r2SCAN run on MnP-type NiSi (101) twin boundary with Ti in place of Ni, 0.99 solute atoms/nm² (remark: a lower structure may exist) finished: closest Ti-Ni approach = 2.50 angstrom, closest Ti-Si approach = 2.55 angstrom, Bader-analysis charge state of the titanium solute (negative = electrons gained) = 1.45 e, additional expansion perpendicular to the boundary plane vs. the clean boundary = 0.08 angstrom